First-principles data

Task: estimate the r2SCAN meta-GGA result for Pd5SnAs (P4/mmm, tetragonal).
Answer: ħω_p 4.49 eV, r.m.s. Fermi speed 5.03 ×10⁵ m/s, λ × ρ0 14.1 ×10⁻¹⁶ Ω m², lowest plasma frequency ωp 4.39 eV, largest principal plasma frequency 4.67 eV and ρλ product along the best axis 13.6 ×10⁻¹⁶ Ω m²

Task: estimate the r2SCAN meta-GGA result for Mg3RhGa (Cmcm, orthorhombic).
Answer: ħω_p 4.22 eV, r.m.s. Fermi speed 6.90 ×10⁵ m/s, λ × ρ0 20.2 ×10⁻¹⁶ Ω m², lowest plasma frequency ωp 3.00 eV, largest principal plasma frequency 5.17 eV and ρλ product along the best axis 14.8 ×10⁻¹⁶ Ω m²